Calculated properties

Crystal  System  Functional  Remark  Intrinsic activation barrier (referenced to the adsorbed reactants) [eV]
SiO$_2$ (amorphous, OH surface density 4.1/nm²)  etch step (*O)3SiF + HCl(g) + NH3(g) → (*O)2SiClF + *OH + NH3(g) (HCl breaking the Si-O back bond, with NH3 as the proton's relay), at the Si that starts bonded to F at 1.58, O at 1.60, O at 1.61 and O at 1.63 Å, whose 1.63 Å bond breaks, 1.45 nm² cell  HSE06-D3(BJ)//r2SCAN+rVV10  r2SCAN+rVV10 missed its lab check on barriers; a higher saddle may lie on the way; a proton is already shared or passed in the adsorbed state; one patch of a glass that a learned potential made; one site of one small amorphous model; the reference surface relaxed to a lower form; the saddle covers only a later part of the step; the surface is metastable, as it has a lower form  1.53